C13H10O3 (P-1) / r2SCAN+rVV10 shifted to the HSE06 gap / long-wavelength index of refraction: 1.86 / high-frequency dielectric constant: 3.47 / RI at 589 nm: 1.95 / long-wavelength refractive-index anisotropy: 0.583 / birefringence at 589 nm: 0.714 / V-number: 12
BaGeRuO6 (P312) / DFT (r2SCAN) / formation energy from the elements: -1.8 eV per atom